First-principles data

1. H at an interstitial site in amorphous In-Ti oxide (In:Ti = 5:1 at. ratio): HISS (remark: a learned potential made the glass; not checked against measurements; single trapped electrons weren't searched, and may be lower in hybrids) SD over sites of the (+1/-1) CTL (hydridic H only at q = -1) 0.17 eV
2. Cl on O's site in amorphous In-Ga-Zn oxide (In:Ga:Zn = 1:4:1): DD-PBE0 (remark: a learned potential made the glass; not checked against measurements; some of its traps are shallow in r2SCAN, and may ionise in a larger cell) transition energy E(+1/-1), standard deviation over sites 0.29 eV
3. interstitial H in amorphous Ga-Sn-Zn oxide (Ga:Sn:Zn = 1:2:4): HISS (remark: a learned potential made the glass; not checked against measurements) transition energy E(+1/-1), standard deviation over sites 0.26 eV, std. dev. of ε(+1/-1) across sites, each charge state taken after any hop to lower energy 0.26 eV, SD over sites of the (+1/-1) CTL (hydridic H only at q = -1) 0.18 eV
4. one H atom captured in an O vacancy in a-AlSnZnO_x (Al:Sn:Zn = 1:2:4): HSE06 (relaxed in HSE06) (remark: a learned potential made the glass; not checked against measurements; the RPA puts such levels lower in energy; some of its traps are shallow in r2SCAN, and may ionise in a larger cell; at some sites another trap is over 1 eV lower) transition energy E(+1/-1), standard deviation over sites 0.34 eV, std. dev. of ε(+1/-1) across sites, each charge state taken after any hop to lower energy 0.32 eV